When the reaction C2H3O2* → CH3* + CO2 at a full inhibitor layer of acetic acid (bound by AcOH + OH* → C2H3O2* + H2O; 3.8 per nm²) on disordered RuO2 layer on Ru(0001), with 3.8 OH per nm² (a model of ruthenium's native oxide) (1.57 nm² cell) is calculated with optB88-vdW//r2SCAN+rVV10 (remark: r2SCAN+rVV10 missed its lab check on layers' densities and losses; a higher saddle may lie on the way; a structure isn't fully relaxed; its electronic state is in doubt; one patch of a glass that a learned potential made), the activation energy barrier is 1.91 eV.
We ran r2SCAN+rVV10 on tetrakis(dimethylamido)hafnium adsorbed on a full inhibitor layer of butanethiol (bound by BuSH → C4H9S* + ½ H2; 5.9 per nm²) on bare Cu(100) (1.01 nm² cell) and found that its minimum Hf(molecule)–H(inhibitor) distance is 3.29 angstrom, its vertical position of the precursor's Hf atom relative to the topmost non-hydrogen atom of the unperturbed layer, positive above is 3.7 angstrom and its q$_{Bader}$ of the adsorbed molecule is 0.02 e.
We ran transition-state theory on optB88-vdW//r2SCAN+rVV10 on (tert-butyl)phosphine adsorbed on Ge(100)-(2×1) with H-Ge-Ge-H surface dimers (one H per dimer atom) (A = 1.28 nm² per cell) (remark: not checked against measurements) and found that its base-10 logarithm of the rate constant for desorption of the intact molecule in s⁻¹ at 150 °C is 12.2 and its base-10 logarithm of the rate constant for desorption of the intact molecule in s⁻¹ at 250 °C is 13.0.
We ran transition-state theory on optB88-vdW//r2SCAN+rVV10 on the reaction [CH2O3S]H* + RuO4 → [CH2O3S]ORuO2(OH)* at a full inhibitor layer of methanesulfonic acid (bound by MeSO3H → CH3SO3* + ½ H2; 5.6 per nm²) on TiN(100) (clean surface) (A = 1.78 nm², P = 10 Pa) (remark: not checked against measurements; an unconfirmed saddle; its electronic state is in doubt; the adsorbed precursor is ionized, so this holds only at about one per cell; with estimated vibrations) and found that its log10(r$_{net}$ / s⁻¹) per site at 150 °C, competing reactions neglected is -11.7, its log10(r$_{net}$ / s⁻¹) per site at 250 °C, competing reactions neglected is -9.6 and its log10(r$_{net}$ / s⁻¹) per site at 350 °C, competing reactions neglected is -8.2.
We ran transition-state theory on optB88-vdW//r2SCAN+rVV10 on tetrakis(dimethylamido)hafnium adsorbed on a full inhibitor layer of imidazole (bound by imidazole + OH* → C3H3N2* + H2O; 3.3 per nm²), less one molecule per cell, on a-HfO$_2$ (6.7 OH/nm²) (A = 1.19 nm², P = 10 Pa) (remark: not checked against measurements; a better pose may have been missed; one patch of a glass that a learned potential made; with estimated vibrations) and found that its log10(equilibrium coverage) of the molecularly adsorbed species at 250 °C, as a fraction of sites and with reactions neglected is -1.4.
When the reaction MoO2(acac)* + H2 → MoHO(OH)(acac)* on Cu2O(100) with 5.6 bridging OH per nm² (a model of copper's native oxide), carrying the product of O-H* + MoO2(acac)2 → O-MoO2(acac)* + Hacac (1.43 nm² cell, gas at 10 Pa) is calculated with transition-state theory on r2SCAN+rVV10 (remark: not checked against measurements; the precursor's own reaction is doubtful; with estimated vibrations), the log₁₀ of the Arrhenius prefactor for the surface reaction starting from the adsorbed state, in s⁻¹, at 250 °C is 11.1 and the log k (base 10, k in s⁻¹) for the surface reaction from the adsorbed state at 250 °C is -1.0.
We ran r2SCAN+rVV10 on the reaction Hf(MeCp)2Me2 → C14H19Hf* + H* (by C-H scission; Hf(MeCp)2Me2 = dimethylbis(methylcyclopentadienyl)hafnium) at a full inhibitor layer of bis(dimethylamino)dimethylsilane (bound by SiMe2(NMe2)2 → SiC4H12N* + C2H6N*; 1.3 per nm²), less one molecule per cell, on W (110), bare (A = 1.48 nm² per cell) and found that its atoms-in-molecules (AIM) charge of the reacting C atom at the transition state is -0.55 e and its atoms-in-molecules (AIM) charge of the reacting H atom at the transition state is -0.17 e.
When the reaction HfCl4 → HfCl3* + Cl* at a full inhibitor layer of aniline (bound by aniline → aniline*; 1.3 per nm²) on Ir (111), bare (A = 1.59 nm² per cell) is calculated with r2SCAN+rVV10, the atoms-in-molecules (AIM) charge of the reacting Ir atom at the transition state is 0.12 e, the atoms-in-molecules (AIM) charge of the reacting Hf atom at the transition state is 2.23 e and the atoms-in-molecules (AIM) charge of the reacting Cl atom at the transition state is -0.54 e.
When H2O adsorbed on a full inhibitor layer of acetic acid (bound by AcOH + OH* → C2H3O2* + H2O; 4.1 per nm²) on amorphous MoO3 with 4.1 OH per nm² (a model of molybdenum's native oxide) (1.46 nm² cell) is calculated with transition-state theory on ωB97M-V//r2SCAN+rVV10 (remark: r2SCAN+rVV10 missed its lab check on layers' densities and losses; one patch of a glass that a learned potential made), the Arrhenius E$_{des}$ for intact molecular desorption at 250 °C is 0.31 eV, the base-10 logarithm of the rate constant for desorption of the intact molecule in s⁻¹ at 150 °C is 11.3, the base-10 logarithm of the rate constant for desorption of the intact molecule in s⁻¹ at 250 °C is 12.0, the base-10 logarithm of the rate constant for desorption of the intact molecule in s⁻¹ at 350 °C is 12.5 and the base-10 logarithm of the rate constant for desorption of the intact molecule in s⁻¹ at 450 °C is 12.8.
We ran rev-vdW-DF2//r2SCAN+rVV10 on the reaction Si-H* + RuCp2 → Si-Ru(C5H5)* + CpH (with further changes of bonds; RuCp2 = bis(cyclopentadienyl)ruthenium) on Si(100)-(2×1) surface with one OH and one H per dimer and all OH groups aligned on one side of the row (A = 1.18 nm² per cell) (remark: not checked against measurements; the gaseous product is hardly bound there) and found that its E(adsorbed products) − E(separated reactants) is 1.35 eV.
When the reaction RuO4 → RuO4* (between the inhibitors) at a full inhibitor layer of butanoic acid (bound by nPrCOOH → C4H7O2* + ½ H2; 6.3 per nm²), less one molecule per cell, on Ru (0001), bare (A = 1.57 nm², P = 10 Pa) is calculated with transition-state theory on rev-vdW-DF2//r2SCAN+rVV10 (remark: not checked against measurements; from a constrained structure, not a true saddle; the adsorbed precursor is ionized, so this holds only at about one per cell; the inhibitors move aside, over an unknown barrier; the top may be a constrained point on the way into the layer; with estimated vibrations), the log k (base 10, k in s⁻¹) for the surface reaction from the adsorbed state at 250 °C is 3.7.
When the reaction O-H* + Ta(NtBu)(NMe2)3 → O-Ta(NHtBu)(NMe2)3* (Ta(NtBu)(NMe2)3 = (tert-butylimido)tris(dimethylamido)tantalum) at a full inhibitor layer of (dimethylamino)trimethylsilane (bound by SiMe3(NMe2) + H* → SiC3H9* + C2H7N; 2.8 per nm²) on a-SiO$_2$ (4.1 OH/nm²) (A = 1.45 nm² per cell) is calculated with r2SCAN+rVV10 (remark: one patch of a glass that a learned potential made; the slab has a lower form), the reacting H-N distance at the transition state is 1.03 angstrom, the reacting Ta-O distance at the transition state is 3.00 angstrom and the reacting O-H distance at the transition state is 2.17 angstrom.
We ran transition-state theory on r2SCAN+rVV10 on the reaction Ru(tmm)(CO)3 → Ru(tmm)(CO)2* + CO* (Ru(tmm)(CO)3 = tricarbonyl(trimethylenemethane)ruthenium) at a full inhibitor layer of aniline (bound by aniline → C6H6N* + ½ H2; 2.6 per nm²) on Mo (110), bare (A = 1.54 nm², P = 10 Pa) (remark: not checked against measurements; from a constrained structure, not a true saddle; the inhibitors move aside, over an unknown barrier; the top may be a constrained point on the way into the layer; with estimated vibrations) and found that its log k (base 10, k in s⁻¹) for the surface reaction from the adsorbed state at 250 °C is 2.0.
We ran HSE06-D3(BJ)//r2SCAN+rVV10 on MoCl5 adsorbed on rutile SnO$_2$(110) with 4.7 nm⁻² terminal OH and 4.7 nm⁻² bridging OH (A = 1.29 nm² per cell) (remark: not checked against measurements; includes a surface proton's move; sensitive to the slab's thickness) and found that its E$_{ads}$ of the molecule (negative = bound) is -2.31 eV.
When H2 adsorbed on β-Si3N4(0001) with 6.0 OH and 6.0 NH per nm², carrying the product of O-H* + Ru(dmpd)2 → O-Ru(dmpd)* + Hdmpd (A = 1.50 nm² per cell) is calculated with r2SCAN+rVV10 (remark: not checked against measurements; the precursor's own reaction is doubtful; the slab has a lower form), the E$_{ads}$ of the molecule (negative = bound) is -0.30 eV.
When tricarbonyl(cycloheptatriene)molybdenum adsorbed on hydroxylated m-ZrO$_2$(-111) surface (4.5 bridging OH/nm²) (A = 1.33 nm², P = 10 Pa) is calculated with transition-state theory on ωB97M-V//r2SCAN+rVV10 (remark: not checked against measurements; a lower, reacted state exists; includes a rearrangement of the surface), the log10(equilibrium coverage) of the molecularly adsorbed species at 250 °C, as a fraction of sites and with reactions neglected is -4.3.
We ran rev-vdW-DF2//r2SCAN+rVV10 on the reaction MoO2Cl2 → MoOCl2* + O* at a full inhibitor layer of butanethiol (bound by BuSH → C4H9S* + ½ H2; 7.0 per nm²), less one molecule per cell, on Rh (111), bare (A = 0.99 nm² per cell) (remark: not checked against measurements; its electronic state is in doubt; r2SCAN+rVV10's magnetism here may be an artefact; the reference layer relaxed to a lower form) and found that its E(adsorbed products) − E(separated reactants) is 0.99 eV.